Simulation summary

Within Boltzmann equation in the hybrid HSE06, with B's mass set to 27, Be2VBO6 (C2) (temperature: 300, grain: 20, mass of: B, mass: 27.0) is found to have a share of the lattice thermal conductivity that is tunnelling between modes at 300 K by the Boltzmann equation in HSE06, with one element's mass changed of 1.24 %, a share of the heat-carrying phonons' scattering that is by four-phonon collisions at 300 K by the Boltzmann equation in HSE06, with one element's mass changed of 2.7 %, a free path beyond which half of the heat is carried at 300 K by the Boltzmann equation in HSE06, with one element's mass changed of 56.9 nm, a lattice thermal conductivity along a at 300 K by the Boltzmann equation in HSE06, with one element's mass changed of 24.44 W/(m K), a lattice thermal conductivity along b at 300 K by the Boltzmann equation in HSE06, with one element's mass changed of 22.98 W/(m K) and a lattice thermal conductivity along c at 300 K by the Boltzmann equation in HSE06, with one element's mass changed of 17.71 W/(m K).
Ta3Ge (No. 63) was studied in Meep, on r2SCAN, where its contrast of the mask's dense lines equals 94.2 % and its mask's difference in best focus between two pitches equals 6.9 nm.
Within r2SCAN, W5Re3 (No. 115) is found to have a calculated band gap of 0.00 eV.
Within G0W0@r2SCAN, NaBiInF6 (No. 216) is found to have a narrowing of the bands at the Fermi level by G0W0 from r2SCAN of -8 %, an occupied bandwidth by G0W0 from r2SCAN of 0.67 eV and a quasiparticle weight Z at the Fermi level by G0W0 from r2SCAN of 0.57.